DFT results

According to LAK, a freestanding sheet of WSSe (remark: doubtful) has a conduction band minimum below the vacuum level of 3.15 eV.
At the PBE+D3(BJ) level, a sheet of InAlO3 (remark: doubtful) shows a conduction band minimum below the vacuum level of 7.17 eV.